DFT results

Q: What does r²SCAN+rVV10 on r²SCAN geometries give for one impact of a neutral 25 eV Ar atom on non-crystalline SiO$_2$ with 2.1 O–Si(CH3)3 and 2.1 OH per nm² (normal incidence, impact parameter 1.65 Å to H (1.5 Å above the top) and 0.92 Å to O (1.2 Å below the top), slab at 0 K, at the instant of peak force on the projectile) (remark: not checked against measurements; one trajectory, not a mean; a learned potential made the glass)?
A: The system potential energy measured from that of the unperturbed target and the free projectile is 6.74 eV.

Task: estimate the r2SCAN meta-GGA result for one impact of a neutral 50 eV Ar atom on rearranged amorphous Si$_3$N$_4$ with NH$_2$ and NH groups (off-normal angle 55°, line of incidence missing H at 2.4 Å below the top by 1.34 Å and N at 3.0 Å below the top by 1.36 Å, substrate at 0 K, at the time of maximum projectile force) (remark: not checked against measurements; one trajectory, not a mean; a learned potential made the glass).
Answer: system potential energy measured from that of the unperturbed target and the free projectile 22.34 eV

Q: What does RPBE on r²SCAN geometries give for one impact of a neutral 25 eV Kr atom on clean Si(100) surface with the p(2×2) buckled-dimer reconstruction (normal incidence, impact line 1.79 Å from a top Si atom and 0.84 Å from another Si atom 1.4 Å below the top, slab at 0 K, at peak force on the projectile) (remark: not checked against measurements; one trajectory, not a mean)?
A: The system potential energy measured from that of the unperturbed target and the free projectile is 8.08 eV.

Q: What does r²SCAN+rVV10 on r²SCAN geometries give for one impact of a neutral 50 eV Ar atom on clean Al(100) (normal incidence, aimed 0.1 Å from the topmost Al atom, impact parameters 0.10 Å to top-layer Al and 1.90 Å to Al lying 2.1 Å below the top, slab temperature 0 K, at maximum force on the projectile) (remark: not checked against measurements; one trajectory, not a mean)?
A: The system potential energy measured from that of the unperturbed target and the free projectile is 20.86 eV.

Q: What does r2SCAN meta-GGA give for one impact of a neutral 35 eV Ar atom on GaN(0001) covered with ¾ Cl per top-layer Ga (normal incidence (polar angle 0°), impact parameter 0.1 Å to the highest atom (Cl), 0.13 Å to Cl 2.1 Å above the top and 0.40 Å to Ga at the top, slab temperature 0 K, at the force maximum on the projectile) (remark: not checked against measurements; one trajectory, not a mean)?
A: The system potential energy measured from that of the unperturbed target and the free projectile is 18.65 eV.

Task: estimate the PBEsol on r²SCAN geometries result for one impact of a neutral 35 eV Ar atom on clean Mo(110) (θ$_i$ = 0°, aim point 0.1 Å off the centre of the largest gap between the top atoms, impact parameters 1.56 Å and 1.72 Å to two Mo atoms at the top, T = 0 K, at the instant of maximum force on the projectile) (remark: not checked against measurements; one trajectory, not a mean).
Answer: system potential energy measured from that of the unperturbed target and the free projectile 16.14 eV

Task: estimate the r²SCAN+rVV10 on r²SCAN geometries result for one impact of a neutral 25 eV Ar atom on fluorinated monoclinic HfO2(-111), with 18.3 F per nm², after adding 6.1 HF per nm² (incident along the normal, on a line that passes 1.12 Å from H 2.2 Å below the top and 0.58 Å from O 2.9 Å below the top, slab at 0 K, at the moment of the greatest force on the projectile) (remark: not checked against measurements; one trajectory, not a mean).
Answer: system potential energy measured from that of the unperturbed target and the free projectile 7.78 eV

Task: estimate the r²SCAN+rVV10 on r²SCAN geometries result for one impact of a neutral 25 eV Kr atom on free monolayer of h-BN (incident along the normal, on a line that passes 0.71 Å from B at the top and 0.73 Å from N at the top, slab at 0 K, at the moment of the greatest force on the projectile) (remark: not checked against measurements; one trajectory, not a mean).
Answer: system potential energy measured from that of the unperturbed target and the free projectile 8.87 eV

Q: What does PBEsol on r²SCAN geometries give for one impact of a neutral 25 eV Xe atom on monolayer WSe$_2$ (at normal incidence, lateral offsets 0.51 Å from Se at the top and 1.48 Å from W 1.7 Å down from the top, surface at 0 K, at F$_{max}$ on the projectile) (remark: not checked against measurements; one trajectory, not a mean)?
A: The system potential energy measured from that of the unperturbed target and the free projectile is 10.30 eV.

Task: estimate the r²SCAN+rVV10 on r²SCAN geometries result for one impact of a neutral 50 eV Ar atom on bare MgO(100) (incident along the normal, on a line that passes 0.62 Å from O at the top and 1.48 Å from Mg at the top, slab at 0 K, at the moment of the greatest force on the projectile) (remark: not checked against measurements; one trajectory, not a mean).
Answer: system potential energy measured from that of the unperturbed target and the free projectile 16.38 eV

Task: estimate the RPBE on r²SCAN geometries result for one impact of a neutral 50 eV Ar atom on bare Si0.5Ge0.5(100), with buckled dimers (p(2×2)) (incident along the normal, aimed at a point 0.1 Å from the highest atom, which is Ge, on a line that passes 0.09 Å from Ge at the top and 1.84 Å from Ge 1.7 Å below the top, slab at 0 K, at the moment of the greatest force on the projectile) (remark: not checked against measurements; one trajectory, not a mean).
Answer: system potential energy measured from that of the unperturbed target and the free projectile 31.76 eV